Computed values

r2SCAN meta-GGA gives a Ga atom (neighbours O at 1.81, 1.89, 1.95 and 2.17 Å; H at 1.58 Å; nearest metal Zn at 2.88 Å; 1.58 Å from the defect) at interstitial H (charge -1; as H on metal; nearest metals Ga at 1.6 Å, Ga at 2.2 Å, In at 2.2 Å, Ga at 2.8 Å and Zn at 3.0 Å) in a-InGaZnO4 cooled at a rate of 270 × 10¹² K/s (remark: not checked against measurements; a learned potential made the glass; usually not the lowest form at this charge; without the cell's charged background, about 0.2 eV higher per unit of positive charge; with the core hole its sign may differ) an initial-state Ga 1s core-level binding energy shift relative to the Ga average in the defect-free film of -0.13 eV and a Ga 1s binding energy shift in the initial-state approximation, relative to the same atom without the defect of -0.23 eV.

r2SCAN meta-GGA gives a Ga atom (bonded to 4 O; 3.36 Å from the defect) at an O vacancy (charge +2; the missing O was bonded to 2 In and 1 Ga; nearest metals In at 2.2 Å, In at 2.4 Å, Ga at 2.8 Å, Ga at 3.1 Å and Ga at 3.4 Å) in a-In-Ga-O (cation ratio In:Ga = 1:1) (remark: not checked against measurements; a learned potential made the glass; includes a lasting rearrangement of the glass; without the cell's charged background, about 0.2 eV higher per unit of positive charge; with the core hole its sign may differ) an initial-state Ga 1s core-level binding energy shift relative to the Ga average in the defect-free film of 0.07 eV and a Ga 1s binding energy shift in the initial-state approximation, relative to the same atom without the defect of 0.17 eV.

r2SCAN meta-GGA predicts that a Ga atom (bonded to 5 O; to 4 O without the defect; 2.49 Å from the defect) at interstitial H (charge -1; as a hydroxyl; nearest metals Zn at 2.5 Å, Ga at 2.5 Å, In at 2.6 Å, Zn at 2.6 Å and Zn at 2.9 Å) in a-InGaZnO (In:Ga:Zn = 1:3:6) (remark: not checked against measurements; a learned potential made the glass; metals trap two of the electrons, and in HSE06 such forms are almost never as stable as charge +1; includes a lasting rearrangement of the glass; without the cell's charged background, about 0.2 eV higher per unit of positive charge; with the core hole its sign may differ) has an initial-state Ga 1s core-level binding energy shift relative to the Ga average in the defect-free film of 0.08 eV and a Ga 1s binding energy shift in the initial-state approximation, relative to the same atom without the defect of -0.23 eV.

r2SCAN meta-GGA predicts that a Ga atom (bonded to 4 O; 3.80 Å from the defect) at an O vacancy holding two H (charge 0; as two H on metals; the missing O was bonded to 2 In, 1 Ga and 1 Zn; nearest metals Zn at 1.9 Å, Ga at 2.1 Å, In at 2.5 Å, In at 3.1 Å and In at 3.6 Å) in amorphous In-Ga-Zn oxide (In:Ga:Zn = 3:2:1) (remark: not checked against measurements; a learned potential made the glass; with the core hole its sign may differ) has an initial-state Ga 1s core-level binding energy shift relative to the Ga average in the defect-free film of 0.45 eV and a Ga 1s binding energy shift in the initial-state approximation, relative to the same atom without the defect of 0.10 eV.

r2SCAN meta-GGA predicts that a Ga atom (bonded to 5 O and 1 H; to 5 O without the defect; 2.10 Å from the defect) at an O vacancy holding one H (charge -1; as H on metal; the missing O was bonded to 1 In, 2 Ga and 1 Zn; nearest metals Zn at 1.5 Å, Ga at 1.8 Å, Ga at 2.1 Å, Zn at 2.6 Å and In at 3.6 Å) in a-InGaZnO (In:Ga:Zn = 2:3:1) (remark: not checked against measurements; a learned potential made the glass; metals trap two of the electrons, and in HSE06 such forms are almost never as stable as charge +1; without the cell's charged background, about 0.2 eV higher per unit of positive charge; with the core hole its sign may differ) has an initial-state Ga 1s core-level binding energy shift relative to the Ga average in the defect-free film of 0.16 eV and a Ga 1s binding energy shift in the initial-state approximation, relative to the same atom without the defect of 0.34 eV.

r2SCAN meta-GGA gives a Ga atom (bonded to 5 O; 2.99 Å from the defect) at interstitial H (charge -1; as H on metal; nearest metals Zn at 1.6 Å, Ga at 2.2 Å, Ga at 2.4 Å, Ga at 2.9 Å and Ga at 3.0 Å) in amorphous Ga-Zn oxide (Ga:Zn = 1:1) (remark: not checked against measurements; a learned potential made the glass; usually not the lowest form at this charge; without the cell's charged background, about 0.2 eV higher per unit of positive charge; with the core hole its sign may differ) an initial-state Ga 1s core-level binding energy shift relative to the Ga average in the defect-free film of -0.01 eV and a Ga 1s binding energy shift in the initial-state approximation, relative to the same atom without the defect of 0.11 eV.

r2SCAN meta-GGA gives a Ga atom (bonded to 4 O; to 5 O without the defect; 3.63 Å from the defect) at interstitial H (charge +1; as a hydroxyl; nearest metals Ga at 2.5 Å, Ga at 2.6 Å, In at 2.7 Å, Ga at 2.7 Å and In at 2.9 Å) in a-In-Ga-O (cation ratio In:Ga = 1:2) (remark: not checked against measurements; a learned potential made the glass; includes a lasting rearrangement of the glass; without the cell's charged background, about 0.2 eV higher per unit of positive charge; with the core hole its sign may differ) an initial-state Ga 1s core-level binding energy shift relative to the Ga average in the defect-free film of 0.26 eV and a Ga 1s binding energy shift in the initial-state approximation, relative to the same atom without the defect of 0.24 eV.

r2SCAN meta-GGA predicts that a Ga atom (with a share of the trapped electrons; neighbours O at 1.84, 1.96 and 2.08 Å; nearest metal Zn at 2.41 Å; 2.56 Å from the defect) at interstitial H (charge -1; as a hydroxyl; nearest metals Zn at 2.2 Å, Zn at 2.4 Å, Zn at 2.4 Å, Ga at 2.6 Å and In at 2.9 Å) in a-InGaZnO (In:Ga:Zn = 1:1:4) (remark: not checked against measurements; a learned potential made the glass; it may ionize in a larger cell; metals trap two of the electrons, and in HSE06 such forms are almost never as stable as charge +1; without the cell's charged background, about 0.2 eV higher per unit of positive charge; with the core hole its sign may differ) has an initial-state Ga 1s core-level binding energy shift relative to the Ga average in the defect-free film of -0.06 eV and a Ga 1s binding energy shift in the initial-state approximation, relative to the same atom without the defect of -0.25 eV.

r2SCAN meta-GGA predicts that a Ga atom (bonded to 4 O; 3.08 Å from the defect) at an O vacancy holding one H (charge -1; as H on metal; the missing O was bonded to 1 In and 2 Ga; nearest metals Ga at 1.5 Å, In at 1.6 Å, Ga at 2.3 Å, Ga at 3.3 Å and Zn at 3.6 Å) in amorphous In-Ga-Zn oxide (In:Ga:Zn = 1:4:1) (remark: not checked against measurements; a learned potential made the glass; metals trap two of the electrons, and in HSE06 such forms are almost never as stable as charge +1; without the cell's charged background, about 0.2 eV higher per unit of positive charge; with the core hole its sign may differ) has an initial-state Ga 1s core-level binding energy shift relative to the Ga average in the defect-free film of 0.05 eV and a Ga 1s binding energy shift in the initial-state approximation, relative to the same atom without the defect of 0.03 eV.

r2SCAN meta-GGA predicts that a Ga atom (bonded to 5 O; 3.58 Å from the defect) at an O vacancy holding one H (charge +1; as H on metal; the missing O was bonded to 3 Ga; nearest metals Ga at 1.7 Å, Ga at 2.5 Å, Ga at 2.6 Å, Ga at 3.6 Å and Ga at 3.6 Å) in amorphous Ga2O3 (remark: not checked against measurements; a learned potential made the glass; includes a lasting rearrangement of the glass; without the cell's charged background, about 0.2 eV higher per unit of positive charge; with the core hole its sign may differ) has an initial-state Ga 1s core-level binding energy shift relative to the Ga average in the defect-free film of 0.01 eV and a Ga 1s binding energy shift in the initial-state approximation, relative to the same atom without the defect of 0.13 eV.

r2SCAN meta-GGA gives a Ga atom (bonded to 5 O; 3.96 Å from the defect) at an O vacancy (charge +2; the missing O was bonded to 3 In; nearest metals In at 1.9 Å, In at 2.2 Å, In at 2.6 Å, In at 3.5 Å and In at 3.7 Å) in a-InGaZnO (In:Ga:Zn = 10:1:1) (remark: not checked against measurements; a learned potential made the glass; the structure isn't a minimum in HSE06; includes a lasting rearrangement of the glass; without the cell's charged background, about 0.2 eV higher per unit of positive charge; with the core hole its sign may differ) an initial-state Ga 1s core-level binding energy shift relative to the Ga average in the defect-free film of 0.00 eV and a Ga 1s binding energy shift in the initial-state approximation, relative to the same atom without the defect of 0.10 eV.

r2SCAN meta-GGA gives a Ga atom (bonded to 5 O; 3.87 Å from the defect) at an O vacancy (charge +2; the missing O was bonded to 1 In and 2 Ga; nearest metals In at 1.8 Å, Ga at 1.9 Å, Ga at 2.2 Å, Ga at 3.5 Å and Zn at 3.7 Å) in a-InGaZnO (In:Ga:Zn = 1:2:1) (remark: not checked against measurements; a learned potential made the glass; includes a lasting rearrangement of the glass; without the cell's charged background, about 0.2 eV higher per unit of positive charge; with the core hole its sign may differ) an initial-state Ga 1s core-level binding energy shift relative to the Ga average in the defect-free film of -0.21 eV and a Ga 1s binding energy shift in the initial-state approximation, relative to the same atom without the defect of 0.08 eV.

r2SCAN meta-GGA gives a Ga atom (neighbours O at 1.79, 1.84 and 1.90 Å; H at 1.64 Å; nearest metal Ga at 3.00 Å; 1.64 Å from the defect) at an O vacancy holding one H (charge +1; as H on metal; the missing O was bonded to 3 Ga; nearest metals Ga at 1.8 Å, Ga at 2.0 Å, Ga at 2.3 Å, Ga at 3.3 Å and Zn at 3.4 Å) in a-Ga-Zn-O (cation ratio Ga:Zn = 2:1) (remark: not checked against measurements; a learned potential made the glass; without the cell's charged background, about 0.2 eV higher per unit of positive charge; with the core hole its sign may differ) an initial-state Ga 1s core-level binding energy shift relative to the Ga average in the defect-free film of 0.67 eV and a Ga 1s binding energy shift in the initial-state approximation, relative to the same atom without the defect of 0.46 eV.

r2SCAN meta-GGA gives a Ga atom (bonded to 4 O; 3.28 Å from the defect) at interstitial H (charge -1; as H on metal; nearest metals Zn at 1.7 Å, Zn at 1.7 Å, Zn at 2.4 Å, Zn at 3.1 Å and In at 3.1 Å) in amorphous In-Ga-Zn oxide (In:Ga:Zn = 1:3:2) (remark: not checked against measurements; a learned potential made the glass; usually not the lowest form at this charge; without the cell's charged background, about 0.2 eV higher per unit of positive charge; with the core hole its sign may differ) an initial-state Ga 1s core-level binding energy shift relative to the Ga average in the defect-free film of -0.12 eV and a Ga 1s binding energy shift in the initial-state approximation, relative to the same atom without the defect of -0.07 eV.

r2SCAN meta-GGA predicts that a Ga atom (bonded to 5 O; 3.73 Å from the defect) at interstitial H (charge -1; as H on metal; nearest metals Zn at 1.6 Å, In at 2.0 Å, In at 2.4 Å, Zn at 2.8 Å and Ga at 3.7 Å) in a-InGaZnO (In:Ga:Zn = 2:1:1) (remark: not checked against measurements; a learned potential made the glass; usually not the lowest form at this charge; includes a lasting rearrangement of the glass; without the cell's charged background, about 0.2 eV higher per unit of positive charge; with the core hole its sign may differ) has an initial-state Ga 1s core-level binding energy shift relative to the Ga average in the defect-free film of -0.39 eV and a Ga 1s binding energy shift in the initial-state approximation, relative to the same atom without the defect of 0.05 eV.

r2SCAN meta-GGA predicts that a Ga atom (bonded to 4 O; 3.52 Å from the defect) at interstitial H (charge -1; as a hydroxyl; nearest metals Ga at 2.5 Å, Ga at 2.6 Å, Zn at 2.7 Å, Zn at 2.7 Å and Zn at 3.0 Å) in a-InGaZnO (In:Ga:Zn = 2:1:2) (remark: not checked against measurements; a learned potential made the glass; it may ionize in a larger cell; metals trap two of the electrons, and in HSE06 such forms are almost never as stable as charge +1; includes a lasting rearrangement of the glass; without the cell's charged background, about 0.2 eV higher per unit of positive charge; with the core hole its sign may differ) has an initial-state Ga 1s core-level binding energy shift relative to the Ga average in the defect-free film of 0.18 eV and a Ga 1s binding energy shift in the initial-state approximation, relative to the same atom without the defect of 0.12 eV.